Computed values

| Formula | Space group | Method | Excess enthalpy over a mechanical mixture of I-42m Li2RaGeSe4 and I-42m Li2RaGeTe4 [meV atom⁻¹] |
|---|---|---|---|
| Li2RaGeTe2Se2 | #42 | DFT-HSE06 | 14.76 |